Simulation summary

Si3N4 in non-crystalline form, reaction Si-N + H2 → Si-H + H-N of one molecule with one Si-N bond, single typical site: bond length 1.74 Å, Si under attack with 4 N neighbors, departing N with 3 Si neighbors and angles to the bond of 109° and 130°
functional: r2SCAN on r2SCAN+rVV10 geometries
remark: not checked against measurements; a learned potential made the glass
energy of the molecule beside the bond before it reacts (relative to the free gas and the empty glass): 0.81 eV

organosilicate glass (SiCOH) with one methyl group to three Si (modelled as Si30C10O55H30), reaction Si-O + H2 → Si-H + H-O of one molecule with one Si-O bond, at one 1.62 Å bond picked for a low transition state, with the attacked Si bonded to 4 O, and the leaving O to 2 Si at an angle of 122° to the bond
functional: rev-vdW-DF2 on r2SCAN+rVV10 geometries
remark: not checked against measurements; the glass is a bond-switching model
energy of the molecule beside the bond before it reacts (relative to the free gas and the empty glass): -0.11 eV

organosilicate glass (SiCOH) with CH3/Si = 2/3 (Si27C18O45H54 model), reaction Si-CH3 + NH3 → Si-NH2 + CH4 of one molecule with one Si-CH3 bond, for one representative 1.84 Å Si–C bond, attacked Si coordinated by 3 O and 1 C, leaving C by 3 H and 1 Si, at 109°, 111° and 113° to the breaking bond
functional: PBE0-D3(BJ) on r2SCAN+rVV10 geometries
remark: not checked against measurements; the glass is a bond-switching model
energy of the molecule beside the bond before it reacts (relative to the free gas and the empty glass): -0.26 eV

non-crystalline SiCN hydrogenated to 39 at.% H (cell formula Si36N22C28H54), reaction Si-C + H2 → Si-H + H-C of one molecule with one Si-C bond, for cleavage of one typical 1.85 Å bond between the Si under attack (bound to 1 H, 1 N, 2 C) and the departing C (bound to 1 H, 3 Si, at 106°, 110° and 116° to that bond)
functional: PBE0-D3(BJ) on r2SCAN+rVV10 geometries
remark: not checked against measurements; the glass is a bond-switching model
energy of the molecule beside the bond before it reacts (relative to the free gas and the empty glass): -0.13 eV

amorphous SiO2 with one OH group to six Si (modelled as Si36O75H6), reaction Si-O + HF → Si-F + H-O of one molecule with one Si-O bond, at one 1.62 Å bond picked for a low product, with the attacked Si bonded to 4 O, and the leaving O to 2 Si at an angle of 138° to the bond
functional: rev-vdW-DF2 on r2SCAN+rVV10 geometries
remark: not checked against measurements; the glass is a bond-switching model
energy of the molecule beside the bond before it reacts (relative to the free gas and the empty glass): -0.54 eV

densified amorphous SiO2, reaction Si-O + HF → Si-F + H-O of one molecule with one Si-O bond, at one 1.65 Å bond picked for a low transition state, with the attacked Si bonded to 4 O, and the leaving O to 2 Si at an angle of 123° to the bond
functional: r2SCAN on r2SCAN+rVV10 geometries
remark: not checked against measurements; the glass is a bond-switching model
energy of the molecule beside the bond before it reacts (relative to the free gas and the empty glass): -0.16 eV

organosilicate glass (SiCOH) with one methyl group to each Si (modelled as Si22C22O33H66), reaction Si-CH3 + H2O → Si-OH + CH4 of one molecule with one Si-CH3 bond, at one 1.84 Å bond picked as typical, with the attacked Si bonded to 3 O and 1 C, and the leaving C to 3 H and 1 Si at angles of 109°, 112° and 112° to the bond
functional: PBE0-D3(BJ) on r2SCAN+rVV10 geometries
remark: not checked against measurements; the glass is a bond-switching model
energy of the molecule beside the bond before it reacts (relative to the free gas and the empty glass): -0.23 eV

hybrid organosilica glass (SiCOH) with CH2 substituted for one in four bridging oxygens (simulation cell Si32C16O48H32), reaction Si-O + H2 → Si-H + H-O of one molecule with one Si-O bond, attack at the Si of one SiO3C1 unit, 1.62 Å bond taken as typical, leaving O shared by 2 Si with a bridging angle of 138°
functional: PBE0-D3(BJ) on r2SCAN+rVV10 geometries
remark: not checked against measurements; the glass is a bond-switching model
energy of the molecule beside the bond before it reacts (relative to the free gas and the empty glass): -0.04 eV

amorphous SiOCN with 11% H (modelled as Si40O40N18C10H14), reaction Si-O + H2O → Si-OH + H-O of one molecule with one Si-O bond, at one 1.62 Å bond picked as typical, with the attacked Si bonded to 3 O and 1 N, and the leaving O to 2 Si at an angle of 120° to the bond
functional: r2SCAN on r2SCAN+rVV10 geometries
remark: not checked against measurements; the glass is a bond-switching model
energy of the molecule beside the bond before it reacts (relative to the free gas and the empty glass): -0.46 eV

BSG dielectric containing four boron atoms per 15 silicon atoms (represented by Si30B8O72), reaction B-O + H2O → B-OH + H-O of one molecule with one B-O bond, at a representative 1.36 Å B–O bond, attacked B coordinated by 3 O, leaving O by 1 B and 1 Si, B–O–Si angle 150°
functional: r2SCAN on r2SCAN+rVV10 geometries
remark: not checked against measurements; the glass is a bond-switching model
energy of the molecule beside the bond before it reacts (relative to the free gas and the empty glass): -0.37 eV

SrTiO3 in non-crystalline form, reaction Sr-O + H2O → Sr-OH + H-O of one molecule with one Sr-O bond, at a representative 2.59 Å Sr–O bond, with the attacked Sr coordinated by 7 O, and the leaving O by 1 Ti and 3 Sr at 106°, 110° and 118° to that bond
functional: PBE0-D3(BJ) on r2SCAN+rVV10 geometries
remark: not checked against measurements; a learned potential made the glass; other bonds change too; the search is unsure in glasses with a metal
energy of the molecule beside the bond before it reacts (relative to the free gas and the empty glass): -0.21 eV

hydrogenated amorphous silicon carbide (SiC:H) with 42% H (modelled as Si40C44H60), reaction Si-Si + NH3 → Si-NH2 + H-Si of one molecule with one Si-Si bond, at one 2.33 Å bond picked as typical, with the attacked Si bonded to 1 H, 1 C and 2 Si, and the leaving Si to 3 C and 1 Si at angles of 99°, 103° and 114° to the bond
functional: PBE0-D3(BJ) on r2SCAN+rVV10 geometries
remark: not checked against measurements; the glass is a bond-switching model; other bonds change too
energy of the molecule beside the bond before it reacts (relative to the free gas and the empty glass): 1.09 eV

Hf2Si2O5N2 in non-crystalline form, reaction Hf-N + H2O → Hf-OH + H-N of one molecule with one Hf-N bond, at one 2.17 Å bond picked as typical, with the attacked Hf bonded to 3 N and 5 O, and the leaving N to 1 Si and 3 Hf at angles of 90°, 109° and 125° to the bond
functional: rev-vdW-DF2 on r2SCAN+rVV10 geometries
remark: not checked against measurements; a learned potential made the glass; other bonds change too; the search is unsure in glasses with a metal
energy of the molecule beside the bond before it reacts (relative to the free gas and the empty glass): -0.08 eV

amorphous Si40O70 (SiOₓ, x = 1.75), reaction Si-O + HF → Si-F + H-O of one molecule with one Si-O bond, one site chosen for a low-lying TS, d(Si–O) = 1.63 Å, ∠Si–O–Si = 119°, 4 O on the attacked Si, 2 Si on the leaving O
functional: rev-vdW-DF2 on r2SCAN+rVV10 geometries
remark: not checked against measurements; the glass is a bond-switching model
energy of the molecule beside the bond before it reacts (relative to the free gas and the empty glass): -0.24 eV

HfO2 in non-crystalline form, reaction Hf-O + H2O → Hf-OH + H-O of one molecule with one Hf-O bond, at one representative 2.2 Å Hf–O bond, attacked Hf coordinated by 6 O, leaving O by 4 Hf at 99°, 102° and 105° to that bond
functional: r2SCAN+rVV10
remark: not checked against measurements; a learned potential made the glass; other bonds change too; the search is unsure in glasses with a metal
energy of the molecule beside the bond before it reacts (relative to the free gas and the empty glass): -1.33 eV

Zr2Al2O7 in non-crystalline form, reaction Zr-O + H2O → Zr-OH + H-O of one molecule with one Zr-O bond, local geometry of one bond selected for a low transition state: length 2.18 Å, Zr–O–Zr angles involving it 104° and 133°, 6 O nearest neighbours at the attacked Zr, 3 Zr at the leaving O
functional: rev-vdW-DF2 on r2SCAN+rVV10 geometries
remark: not checked against measurements; a learned potential made the glass; other bonds change too; the search is unsure in glasses with a metal
energy of the molecule beside the bond before it reacts (relative to the free gas and the empty glass): 0.12 eV